formula, symmetry, functional, remark, result
ScRuMoO₆, No. 5, r²SCAN, the magnetic order is undecided, largest atomic moment 0.64 μB; magnetisation 0.00 T; lead of parallel spins over the best other order -1 meV per magnetic atom
AgZrO₃, No. 204, r²SCAN, the magnetic order is undecided, largest atomic moment 0.30 μB; magnetisation 0.09 T; size of the spin polarisation at Fermi level 100 %; lead of parallel spins over the best other order 3 meV per magnetic atom
CoMnSe₃, No. 1, r²SCAN+rVV10, -, largest atomic moment 4.42 μB; magnetisation 0.13 T; size of the spin polarisation at Fermi level 93 %; lead of parallel spins over the best other order -18 meV per magnetic atom
Fr₄MnCl₆, No. 167, r²SCAN+U, the magnetic order is undecided, largest atomic moment 4.55 μB; magnetisation 0.14 T; lead of parallel spins over the best other order 0.0 meV per magnetic atom